Simulation summary

crystal; space group; case; theory; remark; equilibrium activation energy for diffusion by the Si vacancy mechanism, relative to its most stable site (Ti-rich limit) [eV]; Si-rich equilibrium activation enthalpy of diffusion via V_Si, with its most stable site as the zero of energy [eV]
titanium disilicide (TiSi2); Fddd; Ga impurity, rich limits set by the pure elements or spontaneous vacancies, ignoring other compounds; optB86b-vdW on r2SCAN geometries; the same calculation in r2SCAN missed its lab check; 2.21; 3.03